Computed values

| crystal | theory | remark | ΔG_ads (harmonic approximation, 200 °C, 10 Pa) [eV] | ΔG_ads (harmonic approximation, 300 °C, 10 Pa) [eV] | ΔG_ads (harmonic approximation, 400 °C, 10 Pa) [eV] |
|---|---|---|---|---|---|
| CH3CHCH2* on Al-terminated D0₂₃ (tI16) ZrAl3(110) | optB88-vdW//rev-vdW-DF2 | the same calculation in rev-vdW-DF2 missed its lab check on binding energies | 0.28 | 0.55 | 0.81 |